First-principles data

Compound	Symmetry	Case	Functional	Remark	Surface energy [J/m²]
(0001) Bi2LaTe4I surface	P3m1, #156	-	r²SCAN+rVV10	-	0.15
KBa3AgHgBi2	Pmm2	(100) surface	r²SCAN+rVV10	may be polar	0.54
Ca2GeSe4	Pnma	(100) surface	r2SCAN	-	0.46
(01-18) BeSi2S surface	R3m, #160	-	r2SCAN	may be polar	0.99
(1 0 0) RhAsTe surface	P213, #198	-	r2SCAN	-	0.92
GeTe	Cmc21	(100) surface	r²SCAN+D4	-	0.27
HfNb2O7	C2/c	(111) surface	r2SCAN	-	1.01
Zn3BeSi2O8	C2	(011) surface	r2SCAN	-	0.89